Calculated properties

HSE06 run on Si, Pt_Si-Sn_Si pair, ground-state configuration in each charge state (remark: the spin is unsure) finished: ε(0/-1) − E_VBM at ΔV/V = -1.5% (hydrostatic) = 1.010 eV, ε(0/-1) − E_VBM at ΔV/V = +1.5% (hydrostatic) = 0.997 eV, (0/-1) transition level above the valence band maximum under +2% biaxial (001) in-plane strain, for the lowest-energy orientation = 0.799 eV, ε(0/-1) − E_VBM for the lowest-energy orientation under [110] uniaxial stress at -1% strain = 0.927 eV, ε(0/-1) − E_VBM for the lowest-energy orientation under [110] uniaxial stress at +1% strain = 0.993 eV